First-principles data

Mg at the Σ5 (001) twist GB in fcc Cu, substituting for Cu 1.1 Å from the boundary plane, one solute atom per 0.64 nm² / r2SCAN meta-GGA (remark: this method missed its lab check) / segregation energy from a substitutional site in bulk Cu (negative if bound) -0.25 eV